Calculated properties

Formula; Space group; Theory; Result; measured
RuMoCl6; #155; r2SCAN+U+rVV10; "density 3.65 g/cm3; E_compound − E_competing phases 36 meV per atom; DOS at E_F 0.32 per eV per atom"; -
VNi2; Fd-3m; r²SCAN; "density 8.02 g/cm3; E_compound − E_competing phases 137 meV per atom; cohesive energy 4.75 eV per atom; DOS at E_F 1.24 per eV per atom"; -
K2CuF4 (potassium tetrafluorocuprate(II)); #14; r²SCAN; "density 3.21 g/cm3; E_compound − E_competing phases 33 meV per atom; cohesive energy 3.83 eV per atom"; K2CuF4 (I4/mmm): density = 3.29 g/cm³
AgCrSnS4; #74; r²SCAN; "density 4.69 g/cm3; E_compound − E_competing phases -34 meV per atom; cohesive energy 3.73 eV per atom"; AgCrSnS4 (cubic, Fd-3m): density = 4.752 g/cm³ (polycrystal, X-ray density from lattice parameter)
CsPrS2; P63/mmc; PBE; "density 4.36 g/cm3; E_compound − E_competing phases -139 meV per atom"; -
Ba2CoF6; #139; r2SCAN+U; "density 5.46 g/cm3; E_compound − E_competing phases 6 meV per atom"; -
Na3TiCl6 (sodium hexachlorotitanate(III)); #14; r²SCAN; "density 2.39 g/cm3; E_compound − E_competing phases 4 meV per atom; cohesive energy 3.59 eV per atom"; -
EuIr4B4; P42/n; r²SCAN; "density 13.80 g/cm3; E_compound − E_competing phases -24 meV per atom; cohesive energy 6.74 eV per atom; DOS at E_F 0.63 per eV per atom"; -
Dy2Mg2AuGe3; #194; r²SCAN; "density 7.38 g/cm3; E_compound − E_competing phases 37 meV per atom; DOS at E_F 0.27 per eV per atom"; -
WRu; #123; r²SCAN; "density 15.80 g/cm3; cohesive energy 6.83 eV per atom"; -
Nb(BF4)F4; Imm2; r²SCAN; "density 3.05 g/cm3; E_compound − E_competing phases 35 meV per atom; cohesive energy 5.13 eV per atom"; -
Ce2C3 (cerium sesquicarbide); #220; PBE; "density 7.06 g/cm3; E_compound − E_competing phases -71 meV per atom; cohesive energy 6.72 eV per atom; DOS at E_F 0.95 per eV per atom"; density = 6.969 g/cm³ (X-ray density)
H4S3O6Cl6; #5; r2SCAN+D4; density 2.13 g/cm3; -
U2FeP2; #194; r²SCAN; "density 10.30 g/cm3; E_compound − E_competing phases 134 meV per atom; cohesive energy 5.42 eV per atom; DOS at E_F 1.00 per eV per atom"; -
Li7Mn3P5; #5; r²SCAN; "density 2.49 g/cm3; E_compound − E_competing phases 61 meV per atom; cohesive energy 3.21 eV per atom; DOS at E_F 0.26 per eV per atom"; -
Cs3NiO3; #11; r²SCAN; "density 4.52 g/cm3; E_compound − E_competing phases -2 meV per atom; cohesive energy 3.46 eV per atom"; -